First-principles data

Within HSE06@PBE, ZnCd3Se4 (No. 215) is found to have a calculated largest spacing between adjacent energy levels near the Fermi level of 1.498 eV and a calculated occupied-unoccupied gap of 1.498 eV.
The (100) surface plane of Pt2InAs (No. 31) (7.4 Å thick film) was studied in DFT (PBE) (remark: doubtful: it includes the strain energy of another functional's geometry), where its surface formation energy equals 0.99 J/m2.
Within rev-vdW-DF2, Sc2AlN3 (No. 139) is found to have a calculated min. direct gap of 0.399 eV.
W2MoSi6 (No. 21) was studied in PET-MAD-S 1.6 (machine-learned potential) (remark: without LO-TO splitting), where its top zone-centre optical mode equals 424 cm-1.
A sheet of skippenite (Bi2Se2Te) (No. 166) (3L) was studied in DFT-LDA, where its valence band maximum below the vacuum level equals 5.68 eV.
The (100) surface of Ga3PAsSb (Imm2) (10.1 Å film) was studied in DFT (PBE), where its surface formation energy equals 0.53 J/m2.
Within DFT (PBE), the Ti_Bi^× defect (site 2 of 2) in Bi2TiMoO8 (No. 5) (pure-element reservoirs, 24-atom supercell) is found to have an energy of formation of -2.93 eV.
Si4C (No. 119) was studied in DFT (PBEsol), where its ΔHf equals 0.24 eV per atom.
A (110) film of InP (about 8 Å thick, with As for the outermost P) was studied in DFT-LDA, where its valence band maximum below the vacuum level equals 5.03 eV.
Within DFT (PBEsol), the (11-20) surface plane of CuAl (No. 166) (8.2 Å thick film) is found to have a surface formation energy of 1.37 J/m2.
Sr3ZrHfSnO9 (Amm2) was studied in r2SCAN meta-GGA, where its conduction-band effective mass equals 0.89 m₀.
Within DFT (PBEsol), the (110) surface plane of Na3Li3Cl4I2 (No. 10) (3.5 Å thick film) is found to have a surface formation energy of 0.32 J/m2.
Within DFT (PBEsol), Ga4AlPAs4 (No. 119) is found to have a conduction-band effective mass of 0.06 m₀.
Within DFT-LDA, Bi2S2BrCl (No. 31) (remark: doubtful: it includes the strain energy of another functional's geometry) is found to have a mixing enthalpy with respect to Pnma BiSBr and Pnma BiSCl of 2.269 meV atom⁻¹.
Within MACE-MPA-0 (machine-learned potential), the v_Ti^× defect in TiSiO4 (titanium orthosilicate) (No. 12) (pure-element reservoirs, 36-atom supercell) is found to have an energy of formation of 10.93 eV.
The (100) surface plane of cassiterite (stannic oxide) (7.2 Å thick film) was studied in HSE06@PBE, where its electron affinity χ equals 6.21 eV. When SnO2 (P42/mnm) is measured, the electron affinity is 4.5 eV.
Within rev-vdW-DF2, a sheet of GeSb2Se4 (No. 160) (1 ML) (remark: doubtful) is found to have an electron affinity χ of 4.97 eV.
Within HSEsol, CuCrS2 (copper chromium disulfide) (No. 160) is found to have a net magnetic moment μ of 0.75 Bohr magnetons per atom.
Within PET-OMAD-S (machine-learned potential), the (11-20) surface plane of nickeline (nickel arsenide) (11.0 Å thick film) is found to have a surface formation energy of 1.09 J/m2.
Within PET-OMat-S (machine-learned potential), LiCa2Ag3 (No. 164) (remark: doubtful: the cell and its end members may not have kept one structure) is found to have a mixing enthalpy with respect to Pm-3m LiAg and Pm-3m CaAg of 40.29 meV atom⁻¹.
Th2Se3S3 (No. 6) was studied in r2SCAN+D3(BJ), where its volume per atom equals 27.5 A^3/atom.
The (0001) surface of C40 TaSi2 (P6422) (4.4 Å film) was studied in DFT-LDA (remark: doubtful: it includes the strain energy of another functional's geometry), where its surface formation energy equals 2.48 J/m2.
Zn substituting for Ag (site 3 of 3) in Ag3Sb (Pmm2) (16.7% Zn) was studied in r2SCAN meta-GGA, where its lattice constant a equals 3.349 angstrom, its cell length b equals 4.546 angstrom, its c lattice constant equals 5.167 angstrom, its average bond length at the dopant site (12 nearest neighbors) equals 3.009 angstrom and its volume change per atom equals -0.117 %.
The (110) surface plane of IrCoNiCu (No. 25) (6.4 Å thick film) was studied in DFT (PBE) (remark: doubtful), where its net magnetic moment μ equals 0.78 Bohr magnetons per atom.